DFT-r2SCAN gives NaAlO₂ in I4̄2d, No. 122 a density of 2.82 g/cm³ and a cohesive energy of 5.39 eV/atom. Experimentally, NaAlO2 (β, Pna21) has a density of 2.693 g/cm³.

DFT-r2SCAN predicts that LiMg4RhF12 in I41md has a density of 3.65 g/cm³, an energy above competing phases of 36 meV/atom and a cohesive energy of 4.64 eV/atom.